## the aqueous equilibrium [B(H2PO4)(OH)2] + H3PO4 ⇌ [B(H2PO4)2(OH)(H2O)], ligand, in any protonation state: phosphate
PBE0-D3(BJ)/SMD//B3LYP-D4 with no outer waters results
remark: not checked against measurements, and ωB97M-V/SMD's mean absolute error on binding constants is 9.3 log units
log K_eq at 25 °C: -1.0